DFT results

spinel mercury thiochromite, +1% uniaxial strain along [001] by DFT (PBE) -> density of states within about 0.4 eV of the Fermi level 0.049 states/eV per atom, spin polarisation near the Fermi level 39.55 %, largest spin moment on one atom 3.028 μB [experiment: unstrained HgCr2S4 (Fd-3m): ordered moment = 2.71 μB (for Cr, 4.2 K)]
Al3B3N5As (No. 156), on the lattice of Al3B3N5P by DFT-LDA (remark: doubtful: the cells may differ in a second way, such as a distortion that only some of them made, so their differences needn't come from the stated change) -> computed band gap 0.0 eV
AlGaInP3 (No. 156), started as P3m1 (form 2) by DFT (PBE) -> energy of formation -0.4 eV per atom
TiZrBa2O6 (No. 225) by HSE06 hybrid DFT -> computed smallest direct gap 3.857 eV